Computed values

MgSO4 (Cmcm), -1.5% biaxial strain in the (001) plane
functional: rev-vdW-DF2
computed E_gap: 5.9 eV

YGaAl₂O₆ (R32, No. 155), R3-ordered, unlike-pair fraction 75%
functional: HSE06@PBE
computed E_gap: 5.5 eV